Calculated properties

We ran PBEsol ΔSCF on r²SCAN+rVV10 geometries on a surface Al atom (bonded to 3 O and F, and to Cl of the adsorbate; 3.0 Å below the adsorbate-free surface's top heavy atom) beside reacted HfCl4 (split into Cl3Hf (on F and O) and Cl (on Al)) on amorphous Al2O3 with 7.2 F atoms/nm² (at a coverage of 0.90/nm²) (remark: its lab check passed, but had no case like this; one small patch, and a learned potential made the glass; the surface is metastable, as it has a lower form; its calibration, in a metal, may not carry over; other products may be lower) and found that its Al 2p3/2 binding energy (referenced to the vacuum level of the adsorbate-free surface, calibrated to one measured line) is 80.76 eV.